Calculated properties

Task: estimate the HSE06 result for the (110) surface of IrCo2Al [P4/mmm] (3.7 Å film).
Answer: D(E) averaged from about 0.2 eV below to about 0.2 eV above E_F 0.212 states/eV per atom, spin polarization near the Fermi level 15.64 % and largest atomic spin magnetic moment 1.862 μB

Task: estimate the r²SCAN result for the (110) surface plane of ordered Mg2.5Zn0.5Ga2 [P4/mmm, No. 123] (t_film = 9.3 Å).
Answer: D(E) averaged from about 0.2 eV below to about 0.2 eV above E_F 0.364 states/eV per atom

Q: What does LDA give for the (110) surface plane of Ba3Ag4Sn2 [C2/m, No. 12] (t_film = 8.9 Å)?
A: The D(E) averaged from about 0.2 eV below to about 0.2 eV above E_F is 0.818 states/eV per atom.

Q: What does HSE06 give for the (111) surface plane of Mg2Sc6N [Fm-3m, No. 225] (t_film = 5.2 Å)?
A: The D(E) averaged from about 0.2 eV below to about 0.2 eV above E_F is 0.951 states/eV per atom.

Task: estimate the HSE06 result for a film, in (001) orientation, of MgZr (thickness ≈ 10 Å, indexed as {100} in the underlying cubic cell).
Answer: D(E) averaged from about 0.2 eV below to about 0.2 eV above E_F 0.973 states/eV per atom

Q: What does PBEsol give for the (010) surface plane of CeCoC2 [Cc, No. 9] (t_film = 13.0 Å)?
A: The D(E) averaged from about 0.2 eV below to about 0.2 eV above E_F is 1.434 states/eV per atom.

Task: estimate the PBEsol result for a film, in (10-10) orientation, of Y3Rh2Au3 (film thickness ~12 Å, plane indexed on the ordered lattice, Co replacing the outermost Rh atoms).
Answer: D(E) averaged from about 0.2 eV below to about 0.2 eV above E_F 0.514 states/eV per atom

Q: What does r2SCAN+SOC give for the (010) surface of Hf3Ti2In [Cmmm] (6.6 Å film)?
A: The D(E) averaged from about 0.2 eV below to about 0.2 eV above E_F is 1.921 states/eV per atom.

Q: What does HSEsol give for the (010) surface of NiCu4Al2 [Cm] (7.1 Å film)?
A: The D(E) averaged from about 0.2 eV below to about 0.2 eV above E_F is 0.283 states/eV per atom.

Task: estimate the HSE06 result for the (010) surface plane of La5RuSn2 [Pbam, No. 55] (t_film = 12.5 Å).
Answer: D(E) averaged from about 0.2 eV below to about 0.2 eV above E_F 0.808 states/eV per atom

Q: What does r2SCAN+rVV10 give for the (001) surface plane of NiAl12 [Im-3, No. 204] (t_film = 3.7 Å)?
A: The D(E) averaged from about 0.2 eV below to about 0.2 eV above E_F is 0.360 states/eV per atom.

Task: estimate the LDA result for the (10-10) surface of Ti3N [R-3c] (7.3 Å film).
Answer: D(E) averaged from about 0.2 eV below to about 0.2 eV above E_F 0.976 states/eV per atom

Task: estimate the r2SCAN+SOC result for the (100) surface plane of SrPtZn [P4/nmm, No. 129] (t_film = 6.5 Å).
Answer: D(E) averaged from about 0.2 eV below to about 0.2 eV above E_F 0.286 states/eV per atom

Task: estimate the r2SCAN+SOC result for the (001) surface of Sn5As4P [I4/mmm] (14.2 Å film) (remark: doubtful).
Answer: D(E) averaged from about 0.2 eV below to about 0.2 eV above E_F 0.363 states/eV per atom

Task: estimate the SG4 result for Ru2NiAl3 [P4/mmm, No. 123].
Answer: D(E) averaged from about 0.2 eV below to about 0.2 eV above E_F 0.597 states/eV per atom

Q: What does r2SCAN+rVV10 give for the (100) surface plane of MnNiP [P4/nmm, No. 129] (t_film = 8.4 Å)?
A: The D(E) averaged from about 0.2 eV below to about 0.2 eV above E_F is 0.544 states/eV per atom, the spin polarization near the Fermi level is -8.15 % and the largest atomic spin magnetic moment is 3.874 μB.

Q: What does vdW-DF-C09 give for the (100) surface plane of Hf2PdCu2 [P4/mbm, No. 127] (t_film = 13.6 Å)?
A: The D(E) averaged from about 0.2 eV below to about 0.2 eV above E_F is 0.853 states/eV per atom.

Q: What does EV93 give for the (11-20) surface plane of VMoN2 [P-6m2, No. 187] (t_film = 8.4 Å)?
A: The D(E) averaged from about 0.2 eV below to about 0.2 eV above E_F is 0.460 states/eV per atom.

Task: estimate the mBEEF result for a film, in (010) orientation, of Hf2CuGe (film thickness ~8 Å, plane indexed on the ordered lattice, Au replacing the outermost Cu atoms).
Answer: D(E) averaged from about 0.2 eV below to about 0.2 eV above E_F 0.749 states/eV per atom

Task: estimate the HSE12 result for the (001) surface plane of La4Zn2O [I4/mmm, No. 139] (t_film = 7.3 Å).
Answer: D(E) averaged from about 0.2 eV below to about 0.2 eV above E_F 0.666 states/eV per atom

Task: estimate the r2SCAN+SOC result for the (110) surface of V8Ru [I4/mmm] (18.8 Å film).
Answer: D(E) averaged from about 0.2 eV below to about 0.2 eV above E_F 1.196 states/eV per atom

Task: estimate the r2SCAN+SOC result for the (010) surface plane of WRhPt [Imm2, No. 44] (t_film = 9.7 Å).
Answer: D(E) averaged from about 0.2 eV below to about 0.2 eV above E_F 0.967 states/eV per atom

Task: estimate the LDA result for the (001) surface plane of Au3InSb2 [I4/mmm, No. 139] (t_film = 8.6 Å).
Answer: D(E) averaged from about 0.2 eV below to about 0.2 eV above E_F 0.398 states/eV per atom

Task: estimate the SG4 result for the (110) surface plane of RhNi4Al5 [P4/mmm, No. 123] (t_film = 8.2 Å).
Answer: D(E) averaged from about 0.2 eV below to about 0.2 eV above E_F 0.534 states/eV per atom